DFT results

| compound | case | method | remark | result |
|---|---|---|---|---|
| wz-GaN:Mg,Zr with 16.7% Mg and 16.7% Zr as percentages of all cation sites | (0001) film, ε$_{xx}$ = ε$_{yy}$ = -2%, single SQS cell (Ga$_{32}$Mg$_{8}$Zr$_{8}$N$_{48}$) | DFT-LDA | not checked against measurements | basal-plane static dielectric constant at fixed strain 10.78; static dielectric tensor component ε$_{33}$ at fixed strain 12.93 |
| diamond cubic Si | Ta on a lattice site ($\mathrm{Ta_{Si}}$), charge state q = 0, spin S = 1/2 | HSE06 hybrid DFT | rough, as its electronic state depends on the k-points | Ta–Si distance to the 4 nearest Si neighbors 2.50 Å; k$_{stretch}$(Ta–Si) for the 4 nearest Si atoms 10.2 eV/Å² |
| the reaction AlH(dmap)* → AlH* + dmap* on Al-terminated θ-CuAl2(001) | dmap: 1-dimethylamino-2-propoxide | rev-vdW-DF2 | this method puts whole depositions too far uphill | energy change of the surface reaction, each species adsorbed on its own 0.13 eV |
| Ru(0001)-p(2×2)-O (θ = 1/4, hcp sites) | N atom (in C6H18N3Si; bonded to 2 C and Si; one of 3 alike) of reacted SiH(NMe2)3 (split into C6H18N3Si (on O) and H (on Ru)), surface concentration Γ = 0.99 nm⁻² | r²SCAN+rVV10 | other products may be lower | distance from N to its nearest bonded C neighbour 1.44 Å; longest N–C bond length 1.45 Å; bonded N–Si distance 1.71 Å; Δz above the uppermost heavy atom of the adsorbate-free surface 2.4 Å |
| dried amorphous SiO2, with strained, exposed Si and 1.4 free OH per nm² | surface Si atom (bonded to 3 O, and to Cl of the adsorbate; 1.5 Å below the adsorbate-free surface's top heavy atom) beside reacted SiCl4 (split into Cl3Si (on O) and Cl (on Si)), coverage 0.69 per nm² | r²SCAN on r²SCAN+rVV10 geometries | one small patch, and a learned potential made the glass; the surface is metastable, as it has a lower form; other products may be lower | net Bader charge of the silicon atom in the ground state 3.17 e; QTAIM charge of Si in the presence of the core hole, including the hole's charge 3.25 e |
| pristine surface of amorphous InGaZnO$_{4}$ | C atom (bonded to H and 2 C, and to Ga of the surface) of intact adsorbed MgCp2, surface concentration Γ = 0.86 nm⁻² | r²SCAN ΔSCF on r²SCAN+rVV10 geometries | not checked against measurements; one small patch, and a learned potential made the glass; partly dissociated, with a bond stretched by over 18%; at best metastable, as a reacted form is lower | C 1s CLS (zero at C attached to H, 2 C and Mg in gas-phase Mg(Cp)2) -0.56 eV; initial-state part of the C 1s shift (relative to C bonded to H, 2 C and Mg in gaseous MgCp2) 0.71 eV; final-state (screening) part of the C 1s shift (relative to C bonded to H, 2 C and Mg in gaseous MgCp2) -1.27 eV |
| monoclinic Ga$_{2}$O$_{3}$ | N at the O position ($\mathrm{N_{O}}$), most stable geometry for each charge state | DD-r²SCAN | not checked against measurements | E(+/0) - E$_{VBM}$ 2.01 eV; pressure dependence of the (+1/0) level above E$_{V}$, d(E$_{T}$ − E$_{V}$)/dP -8 meV/GPa; d(E$_{C}$ − E$_{T}$)/dp, +1/0 level 53 meV/GPa |
| aqueous-phase scission of the silicon–oxygen bond in Si(OSiH$_{3}$)$_{2}$F-OSiH$_{3}$ (a molecular model for SiO$_{2}$) by the F⁻ ion | microsolvated by 3 extra waters, 1 mol/L etchant, associative route | LC-ωPBE-D3(BJ)/SMD//B3LYP-D4 | this method missed its lab check | G(reactant complex) − G(separated reactants) at 25 °C 27.0 kJ mol⁻¹; Gibbs energy of activation Δ‡G for TS1 measured from the isolated reactants (formation of the Si-F bond, 25 °C) 42.1 kJ mol⁻¹; Gibbs energy change from the separated reactants to the first intermediate (adduct) at 25 °C 13.0 kJ mol⁻¹; Gibbs energy at 25 °C of the second transition state, where the silicon–oxygen bond forms, referenced to infinitely separated reactants 46.9 kJ mol⁻¹; free energy of intermediate 2 (an adduct) with respect to the isolated reactants at 25 °C 43.9 kJ mol⁻¹; free energy at 25 °C of the third activated complex (3 hydrogen transfers) with the separated reactants taken as zero 81.4 kJ mol⁻¹ |